1. ThHfTe4I4 (space group C2): r2SCAN+rVV10 effective hole mass m_h* along the direction of largest mass 21.38 m_0, VB1–VB2 splitting at the VBM 0.36 eV, minimum energy separation to the next conduction band for states near the CBM 0.46 eV, smallest separation ΔE_min to the next band for near-edge hole states 0.25 eV, larger of the average electron and hole effective masses 1.59 m_0, electron vs. hole anisotropy contrast 34.0
2. InBr (space group Cmcm): r2SCAN effective hole mass m_h* along the direction of largest mass 1.04 m_0, VB1–VB2 splitting at the VBM 1.35 eV, minimum energy separation to the next conduction band for states near the CBM 1.13 eV, smallest separation ΔE_min to the next band for near-edge hole states 1.16 eV
3. GaPSeS3 (space group P21/c): r2SCAN+rVV10 effective hole mass m_h* along the direction of largest mass 9.63 m_0, VB1–VB2 splitting at the VBM 0.33 eV, minimum energy separation to the next conduction band for states near the CBM 0.00 eV, smallest separation ΔE_min to the next band for near-edge hole states 0.18 eV, magnitude of the exchange splitting of the conduction band edge 0.00 eV, depth of the highest opposite-spin valence state below the valence band maximum 0.00 eV
4. Cs2Sn2O3 (space group R-3m): r2SCAN effective hole mass m_h* along the direction of largest mass 0.33 m_0, m*_DOS,h 0.29 m_0, VB1–VB2 splitting at the VBM 2.16 eV, smallest separation ΔE_min to the next band for near-edge hole states 2.07 eV
5. Zn2VN3 (space group Cmc21): r2SCAN effective hole mass m_h* along the direction of largest mass 2.38 m_0, VB1–VB2 splitting at the VBM 0.94 eV, minimum energy separation to the next conduction band for states near the CBM 0.50 eV, smallest separation ΔE_min to the next band for near-edge hole states 0.58 eV, magnitude of the exchange splitting of the conduction band edge 0.00 eV, depth of the highest opposite-spin valence state below the valence band maximum 0.00 eV
6. Zr2Pt3AgSb3 (space group Imm2): r2SCAN+rVV10 effective hole mass m_h* along the direction of largest mass 3.01 m_0, VB1–VB2 splitting at the VBM 0.34 eV, minimum energy separation to the next conduction band for states near the CBM 0.43 eV, smallest separation ΔE_min to the next band for near-edge hole states 0.25 eV, larger of the average electron and hole effective masses 0.74 m_0
7. BaGa2Te4 (space group I-4): r2SCAN+rVV10 effective hole mass m_h* along the direction of largest mass 2.09 m_0, VB1–VB2 splitting at the VBM 0.25 eV, minimum energy separation to the next conduction band for states near the CBM 0.05 eV, smallest separation ΔE_min to the next band for near-edge hole states 0.18 eV
8. KY2InTe4 (space group R-3m): r2SCAN+rVV10 effective hole mass m_h* along the direction of largest mass 0.72 m_0, VB1–VB2 splitting at the VBM 1.01 eV, minimum energy separation to the next conduction band for states near the CBM 0.10 eV, smallest separation ΔE_min to the next band for near-edge hole states 0.92 eV, electron Fermi surface complexity factor 6.1
9. NaCl-type MgTe: r2SCAN effective hole mass m_h* along the direction of largest mass 0.585 m_0, VB1–VB2 splitting at the VBM 0.00 eV
10. Ba2TiPoO6 (space group Fm-3m): r2SCAN effective hole mass m_h* along the direction of largest mass 0.43 m_0, VB1–VB2 splitting at the VBM 1.59 eV, minimum energy separation to the next conduction band for states near the CBM 0.10 eV, smallest separation ΔE_min to the next band for near-edge hole states 1.42 eV
11. tetragonal Cs2AgBiBr6: r2SCAN+rVV10 effective hole mass m_h* along the direction of largest mass 0.96 m_0, VB1–VB2 splitting at the VBM 0.70 eV, minimum energy separation to the next conduction band for states near the CBM 1.88 eV, smallest separation ΔE_min to the next band for near-edge hole states 0.58 eV, max(m_e*, m_h*) over all directions 0.96 m_0, maximum DOS mass m_d* of the two carrier types 0.91 m_0
12. CdIn2Se4 (space group I-42m): r2SCAN+rVV10 effective hole mass m_h* along the direction of largest mass 0.83 m_0, VB1–VB2 splitting at the VBM 0.00 eV, minimum energy separation to the next conduction band for states near the CBM 1.73 eV, smallest separation ΔE_min to the next band for near-edge hole states 0.00 eV, magnitude of the exchange splitting of the conduction band edge 0.00 eV, depth of the highest opposite-spin valence state below the valence band maximum 0.00 eV
13. AuCrSeS (space group R3m): r2SCAN effective hole mass m_h* along the direction of largest mass 0.64 m_0, VB1–VB2 splitting at the VBM 0.00 eV, minimum energy separation to the next conduction band for states near the CBM 0.58 eV, smallest separation ΔE_min to the next band for near-edge hole states 0.00 eV
14. LuTeI (space group Pmmn): a calculation of effective masses (r2SCAN on HSE06+D3's structure, without spin-orbit coupling) (remark: or more) effective hole mass m_h* along the direction of largest mass 50 m_0
15. Re4Se3S5 (space group P1): r2SCAN+rVV10 effective hole mass m_h* along the direction of largest mass 2.48 m_0, VB1–VB2 splitting at the VBM 0.29 eV, minimum energy separation to the next conduction band for states near the CBM 0.57 eV, smallest separation ΔE_min to the next band for near-edge hole states 0.11 eV
16. double perovskite Cs2AgAsCl6 (space group Fm-3m): r2SCAN effective hole mass m_h* along the direction of largest mass 0.45 m_0, VB1–VB2 splitting at the VBM 1.01 eV, minimum energy separation to the next conduction band for states near the CBM 1.97 eV, smallest separation ΔE_min to the next band for near-edge hole states 0.91 eV, magnitude of the exchange splitting of the conduction band edge 0.00 eV, depth of the highest opposite-spin valence state below the valence band maximum 0.00 eV
17. VO(AsO4) (space group P4/n): r2SCAN+rVV10 effective hole mass m_h* along the direction of largest mass 4.75 m_0, VB1–VB2 splitting at the VBM 0.69 eV, minimum energy separation to the next conduction band for states near the CBM 0.00 eV, smallest separation ΔE_min to the next band for near-edge hole states 0.00 eV, mean conduction-band effective mass parallel to the layers 7.89 m_0
18. Se2S (space group P3m1): r2SCAN effective hole mass m_h* along the direction of largest mass 0.50 m_0, VB1–VB2 splitting at the VBM 0.64 eV, minimum energy separation to the next conduction band for states near the CBM 0.48 eV, smallest separation ΔE_min to the next band for near-edge hole states 0.44 eV, r2SCAN mean in-plane electron effective mass m_e* 0.11 m_0
19. InSnSeCl (space group Pmn21): r2SCAN effective hole mass m_h* along the direction of largest mass 1.94 m_0, VB1–VB2 splitting at the VBM 0.43 eV, minimum energy separation to the next conduction band for states near the CBM 0.63 eV, smallest separation ΔE_min to the next band for near-edge hole states 0.10 eV, r2SCAN hole effective mass averaged in the layer plane 0.14 m_0
20. SrBe3O4 (space group P-62c): r2SCAN effective hole mass m_h* along the direction of largest mass 3.23 m_0, VB1–VB2 splitting at the VBM 0.00 eV, minimum energy separation to the next conduction band for states near the CBM 0.57 eV, smallest separation ΔE_min to the next band for near-edge hole states 0.00 eV, magnitude of the exchange splitting of the conduction band edge 0.00 eV, depth of the highest opposite-spin valence state below the valence band maximum 0.00 eV
21. BiRhS (space group P213): r2SCAN+D4 effective hole mass m_h* along the direction of largest mass 0.43 m_0, VB1–VB2 splitting at the VBM 0.62 eV, valence-band complexity factor 11.6
22. La2FePdO6 (space group C2/m): r2SCAN effective hole mass m_h* along the direction of largest mass 2.45 m_0, VB1–VB2 splitting at the VBM 1.53 eV, minimum energy separation to the next conduction band for states near the CBM 0.93 eV, smallest separation ΔE_min to the next band for near-edge hole states 1.16 eV
23. Al5SbAs4 (space group Imm2): r2SCAN+rVV10 effective hole mass m_h* along the direction of largest mass 20.64 m_0, VB1–VB2 splitting at the VBM 0.84 eV, minimum energy separation to the next conduction band for states near the CBM 0.49 eV, smallest separation ΔE_min to the next band for near-edge hole states 0.38 eV, magnitude of the exchange splitting of the conduction band edge 0.00 eV, depth of the highest opposite-spin valence state below the valence band maximum 0.00 eV
24. In2ZrCl6 (space group P-31m): r2SCAN+rVV10 effective hole mass m_h* along the direction of largest mass 4.77 m_0, VB1–VB2 splitting at the VBM 0.96 eV, minimum energy separation to the next conduction band for states near the CBM 0.00 eV, smallest separation ΔE_min to the next band for near-edge hole states 0.77 eV, avg. intralayer hole eff. mass 0.48 m_0